Ca₅Ge₂N₆ [C2/c, no. 15], p-type conduction by HSE06 + spin-orbit coupling -> Seebeck coefficient at 600 K and a carrier concentration of 1e+18 cm⁻³ 695 μV K⁻¹, Seebeck coefficient at 600 K and a carrier concentration of 1e+19 cm⁻³ 497 μV K⁻¹, Seebeck coefficient at 600 K and a carrier concentration of 1e+20 cm⁻³ 300 μV K⁻¹, Seebeck coefficient at 600 K and a carrier concentration of 1e+21 cm⁻³ 120 μV K⁻¹
ZrSeS2 [P21/m], at 600 K by r2SCAN+rVV10 -> cutoff frequency for 50% of the phonon heat transport in 100 nm grains 72 1/cm, cutoff frequency for 90% of the phonon heat transport in 100 nm grains 168 1/cm
Ba2La3Si3O12F [P63/m], electrons by r2SCAN + spin-orbit coupling (remark: The electrons are so heavy that they may hop rather than move in bands, which the calculation assumes) -> Seebeck coefficient at 600 K and a carrier concentration of 1e+18 cm⁻³ -908 μV K⁻¹, Seebeck coefficient at 600 K and a carrier concentration of 1e+19 cm⁻³ -709 μV K⁻¹, Seebeck coefficient at 600 K and a carrier concentration of 1e+20 cm⁻³ -511 μV K⁻¹, Seebeck coefficient at 600 K and a carrier concentration of 1e+21 cm⁻³ -314 μV K⁻¹
CaGe(BO₃)₂ [R3̄, no. 148] by r²SCAN -> average on-site force constant of Ca 125 N/m, average on-site force constant of Ge 439 N/m, average on-site force constant of B 627 N/m, average on-site force constant of O 361 N/m
Ba2HoTaO6 [I4/m] by r²SCAN -> lattice vibrational free energy at 50 K 51 meV per atom, lattice vibrational free energy at 100 K 48 meV per atom, lattice vibrational free energy at 200 K 33 meV per atom, lattice vibrational free energy at 298 K 10 meV per atom, lattice vibrational free energy at 600 K -101 meV per atom, lattice vibrational free energy at 1000 K -305 meV per atom
MnAsSe₄ [C2/m, no. 12], at 600 K by r2SCAN+rVV10 -> 3rd-order/2nd-order force ratio in percent for thermal displacements with classical statistics 27, 4ph percentage of the scattering rate of heat-carrying modes 11, percentage of lattice thermal conductivity from wave-like tunnelling 3
CaMgSi2P4 [I-4] by r²SCAN (remark: signs depend on the cell's orientation) -> purely electronic Pockels coefficient r63 -1.07 pm/V, purely electronic Pockels coefficient r41 -1.13 pm/V, purely electronic Pockels coefficient r51 0.47 pm/V, purely electronic Pockels coefficient r13 0.45 pm/V
indium monosulfide [R3m, no. 160] by r2SCAN+rVV10 -> average vibrational frequency of the indium atoms 82 1/cm, average vibrational frequency of the sulfur atoms 206 1/cm
Ca₂VO₄ [I4̄2d, no. 122] by r2SCAN+U -> isochoric specific heat capacity (298 K) 0.699 J/g·K
Y₃In₃ZrSe₈ [R3̄m, no. 166], p-type conduction by r2SCAN + spin-orbit coupling (remark: The undoped crystal's own electrons and holes change the coefficient by 10 μV/K or more up to 10¹⁸ per cm³ at 300 K, up to 10¹⁹ at 600 K and up to 10¹⁹ at 900 K, and the second set's often at heavier doping and lower temperature too. Those values hang on the gap, and on giving electrons and holes the same relaxation time. r2SCAN usually makes a gap too narrow. HSE06 gives these bands a gap of 0.48 eV) -> Seebeck coefficient at 600 K and a carrier concentration of 1e+18 cm⁻³ 138 μV K⁻¹, Seebeck coefficient at 600 K and a carrier concentration of 1e+19 cm⁻³ 189 μV K⁻¹, Seebeck coefficient at 600 K and a carrier concentration of 1e+20 cm⁻³ 78 μV K⁻¹
Ba₂Ni(BO₃)₂ [C2/m, no. 12] by r2SCAN+U -> isochoric specific heat capacity (298 K) 0.424 J/g·K
ordered K₁.₅Na₀.₅WO₄ [C2/c, no. 15], n-type carriers by r2SCAN + spin-orbit coupling (remark: The electrons are so heavy that they may hop rather than move in bands, which the calculation assumes) -> Seebeck coefficient at 300 K and a carrier concentration of 1e+18 cm⁻³ -674 μV K⁻¹, Seebeck coefficient at 300 K and a carrier concentration of 1e+19 cm⁻³ -475 μV K⁻¹, Seebeck coefficient at 300 K and a carrier concentration of 1e+20 cm⁻³ -278 μV K⁻¹, Seebeck coefficient at 300 K and a carrier concentration of 1e+21 cm⁻³ -83 μV K⁻¹
ZrCl3 [C2/m] by r2SCAN+rVV10 -> average on-site force constant of Zr 232 N/m, average on-site force constant of Cl 91 N/m
LiBeAs [P4/nmm, no. 129] by r²SCAN -> 1D u_rms(Li) at 0 K 0.100 Å, 1D u_rms(Be) at 0 K 0.071 Å, 1D u_rms(As) at 0 K 0.041 Å
calcium metavanadate [C2/m, no. 12], at 300 K by r²SCAN -> lattice thermal conductivity 4.1 W m-1 K-1, isotopically pure κph 4.1 W m-1 K-1, lattice thermal conductivity at a crystallite size of 100 nm 3.4 W m-1 K-1, lattice thermal diffusivity (D_lat) 1.9 mm²/s, isochoric heat capacity Cv 2.13 MJ/(m³ K), Cv-weighted anharmonic phonon linewidth as % of frequency 3.7
Na4SiO4 [P-1], at 600 K by r²SCAN -> lattice thermal conductivity 1.8 W m-1 K-1, isotopically pure κph 1.8 W m-1 K-1, lattice thermal conductivity at a crystallite size of 100 nm 1.7 W m-1 K-1, lattice thermal diffusivity (D_lat) 0.59 mm²/s, isochoric heat capacity Cv 3.03 MJ/(m³ K), Cv-weighted anharmonic phonon linewidth as % of frequency 7.2
ZrSnS₃ [Pnma, no. 62] by HSE06 + spin-orbit coupling -> intrinsic a-axis thermopower at 900 K 728 μV K⁻¹, Seebeck tensor component Sbb at 900 K without doping -498 μV K⁻¹, intrinsic Seebeck coefficient along the c axis at 900 K 642 μV K⁻¹
Mg2InVN4 [Pmn21], holes by HSE06 + spin-orbit coupling -> Seebeck coefficient at 300 K and a carrier concentration of 1e+18 cm⁻³ 624 μV K⁻¹, Seebeck coefficient at 300 K and a carrier concentration of 1e+19 cm⁻³ 428 μV K⁻¹, Seebeck coefficient at 300 K and a carrier concentration of 1e+20 cm⁻³ 246 μV K⁻¹, Seebeck coefficient at 300 K and a carrier concentration of 1e+21 cm⁻³ 100 μV K⁻¹
Na₂PtH₄ [I4/mmm, no. 139] by r²SCAN -> average vibrational frequency of the sodium atoms 156 1/cm, average vibrational frequency of the platinum atoms 87 1/cm, average vibrational frequency of the hydrogen atoms 1117 1/cm
Cs₂P₃ [Fmmm, no. 69] by HSE06 + spin-orbit coupling -> intrinsic σ/τ at 900 K 0.0013 ×10¹⁸ per Ω m s
YMgO(BO3) [Pnma] by r²SCAN -> 1D u_rms(Y) at 0 K 0.035 Å, 1D u_rms(Mg) at 0 K 0.058 Å, 1D u_rms(B) at 0 K 0.053 Å, 1D u_rms(O) at 0 K 0.058 Å
Sc₉Ni₅Ge₈ [Immm, no. 71] by r²SCAN -> maximum phonon frequency 297 1/cm, centroid of the phonon DOS 183 1/cm, θD (from mean phonon frequency) 352 K, width of the widest forbidden frequency range between phonon bands 0 1/cm, zero-point energy 34.1 meV per atom, isochoric specific heat capacity (298 K) 0.400 J/g·K
Ho(SeO₃)F [P2₁/c, no. 14], at 600 K by r²SCAN -> phononic part of the thermal conductivity for heat flow along the crystallographic a axis 2.0 W m-1 K-1, κ_lat (b axis) 1.6 W m-1 K-1, c-axis phonon thermal conductivity kph 1.5 W m-1 K-1
Ag₂CuFeF₇ [C2/c, no. 15] by r2SCAN+U and HSE06 -> ε(0) 9.0
Ca₃ZnO₄ [Cmmm, no. 65], n-type carriers by r2SCAN + spin-orbit coupling -> Seebeck coefficient at 900 K and a carrier concentration of 1e+18 cm⁻³ -510 μV K⁻¹, Seebeck coefficient at 900 K and a carrier concentration of 1e+19 cm⁻³ -314 μV K⁻¹, Seebeck coefficient at 900 K and a carrier concentration of 1e+20 cm⁻³ -138 μV K⁻¹
Pr₃Cu₄Sn₄ [Immm, no. 71] by r²SCAN -> ħω_p,a 3.6 eV, Drude plasma frequency along b 2.7 eV, plasma energy along the c axis 2.4 eV
Cr₄GeTe₈ [F4̄3m, no. 216] by r2SCAN+rVV10 -> average on-site force constant of Cr 129 N/m, average on-site force constant of Ge 120 N/m, average on-site force constant of Te 99 N/m
SrZrGe₂O₇ [C2, no. 5], at 300 K by r²SCAN -> lattice thermal conductivity 2.6 W m-1 K-1, isotopically pure κph 2.6 W m-1 K-1, lattice thermal conductivity at a crystallite size of 100 nm 2.2 W m-1 K-1, lattice thermal diffusivity (D_lat) 1.2 mm²/s, isochoric heat capacity Cv 2.23 MJ/(m³ K), Cv-weighted anharmonic phonon linewidth as % of frequency 3.2
hexagonal FeInO₃ by r2SCAN+U and HSE06 -> position of the strongest infrared absorption band 362 1/cm, highest infrared intensity among the vibrational modes 1527 km/mol, total infrared intensity 4007 km/mol, wavenumber of the highest-lying longitudinal polar phonon 661 1/cm
ErCoC₂ [Amm2, no. 38] by r²SCAN -> ħω_max 170 meV
Hf₅Ga₂C₃ [R3̄m, no. 166] by r²SCAN -> formation energy from the elements -0.91 eV atom⁻¹
ordered Ga₀.₂Al₀.₈P [Imm2, no. 44] by r²SCAN -> stiffness coefficient c11 170 GPa, stiffness coefficient c12 34.4 GPa, stiffness coefficient c13 66.1 GPa, stiffness coefficient c22 170 GPa, stiffness coefficient c23 66.2 GPa, stiffness coefficient c33 138 GPa